DFT results

When a (100)-oriented Ga2 La1 Pd1 Zn1 surface (I$\bar{4}$m2) (8.7 Å film) is calculated with r2SCAN meta-GGA, the ⟨d$_{NN}$⟩ is 2.593 Å, the z$_{max}$ − z$_{min}$ of the slab's atomic positions is 6.961 Å and the smallest interatomic separation is 2.475 Å.

When a (010)-oriented ordered Ta$_{0.5}$Nb$_{0.5}$W$_{3}$ surface (Imm2) (4.5 Å film) is calculated with r2SCAN meta-GGA, the ⟨d$_{NN}$⟩ is 2.644 Å, the z$_{max}$ − z$_{min}$ of the slab's atomic positions is 2.607 Å and the smallest interatomic separation is 2.574 Å.

We ran HSE06 hybrid DFT on a (100)-oriented Cd1 P1 Sb1 surface (C2) (6.6 Å film) and found that its ⟨d$_{NN}$⟩ is 2.539 Å, its z$_{max}$ − z$_{min}$ of the slab's atomic positions is 5.843 Å and its smallest interatomic separation is 2.181 Å.

When the (100) facet of CoSn$_{2}$ (cobalt distannide) (I4/mcm) (6.3 Å film) is calculated with r2SCAN meta-GGA, the ⟨d$_{NN}$⟩ is 2.523 Å, the z$_{max}$ − z$_{min}$ of the slab's atomic positions is 5.128 Å and the smallest interatomic separation is 2.517 Å.

We ran r2SCAN meta-GGA on the (010) surface of Sr2Pt2InSn3 (Cm) (4.4 Å film) and found that its ⟨d$_{NN}$⟩ is 2.813 Å, its z$_{max}$ − z$_{min}$ of the slab's atomic positions is 2.695 Å and its smallest interatomic separation is 2.698 Å.

When a nanosheet of Cd1 Se1 Sn1 Te1 (R3m) (3 layers) is calculated with r2SCAN+D3(BJ), the ⟨d$_{NN}$⟩ is 2.760 Å, the z$_{max}$ − z$_{min}$ of the atomic positions is 21.59 Å and the average spacing between neighboring layers is 8.211 Å.

We ran r2SCAN meta-GGA on the (110) surface of Sc2ZrPd (P4/mmm) (4.6 Å film) and found that its ⟨d$_{NN}$⟩ is 2.746 Å, its z$_{max}$ − z$_{min}$ of the slab's atomic positions is 2.236 Å and its smallest interatomic separation is 2.671 Å.

When the (101) surface of Co4Pt5Cu (P4/mmm) (10.6 Å film) is calculated with r2SCAN meta-GGA, the ⟨d$_{NN}$⟩ is 2.527 Å, the z$_{max}$ − z$_{min}$ of the slab's atomic positions is 9.828 Å and the smallest interatomic separation is 2.357 Å.

When a (11$\bar{2}$0)-oriented C1 Rh1 Ti2 surface (R$\bar{3}$m) (7.4 Å film) is calculated with r2SCAN meta-GGA, the ⟨d$_{NN}$⟩ is 2.188 Å, the z$_{max}$ − z$_{min}$ of the slab's atomic positions is 6.017 Å and the smallest interatomic separation is 2.039 Å.

When a (110)-oriented Dy1 Pd2 Sn1 surface (Fm$\bar{3}$m) (9.5 Å film) is calculated with DFT (PBEsol), the ⟨d$_{NN}$⟩ is 2.774 Å, the z$_{max}$ − z$_{min}$ of the slab's atomic positions is 7.882 Å and the smallest interatomic separation is 2.749 Å.

We ran r2SCAN meta-GGA on a (001)-oriented Ag1 Ge2 Sr2 surface (C2/m) (9.8 Å film) and found that its ⟨d$_{NN}$⟩ is 2.899 Å, its z$_{max}$ − z$_{min}$ of the slab's atomic positions is 7.980 Å and its smallest interatomic separation is 2.680 Å.

When the (110) surface of ScPd2Pb (Fm-3m) (7.0 Å film) is calculated with r2SCAN meta-GGA, the ⟨d$_{NN}$⟩ is 2.811 Å, the z$_{max}$ − z$_{min}$ of the slab's atomic positions is 5.172 Å and the smallest interatomic separation is 2.764 Å.

We ran HSE06 hybrid DFT on the (100) surface of CsAgCl2 (P4/nmm) (12.4 Å film) and found that its ⟨d$_{NN}$⟩ is 2.814 Å, its z$_{max}$ − z$_{min}$ of the slab's atomic positions is 10.57 Å and its smallest interatomic separation is 2.502 Å.

We ran r2SCAN meta-GGA on a (10$\bar{1}$0)-oriented Al2 Pt1 Sr1 surface (R$\bar{3}$m) (9.9 Å film) and found that its ⟨d$_{NN}$⟩ is 2.666 Å, its z$_{max}$ − z$_{min}$ of the slab's atomic positions is 8.865 Å and its smallest interatomic separation is 2.433 Å.

When a nanosheet of In1 S2 Sb3 Te4 (P1) (1 layer) is calculated with rVV10, the ⟨d$_{NN}$⟩ is 2.740 Å, the z$_{max}$ − z$_{min}$ of the atomic positions is 7.661 Å, the unit cell dimension a is 4.251 Å and the lattice constant b is 7.297 Å.

We ran DFT (PBEsol) on a (001) thin film of Cr1 Pd4 (about 8 Å thick, with V for the outermost Cr) (remark: doubtful) and found that its ⟨d$_{NN}$⟩ is 2.576 Å, its z$_{max}$ − z$_{min}$ of the atomic positions is 5.852 Å and its nearest-neighbor distance between a substituted site and the rest of the film is 2.499 Å.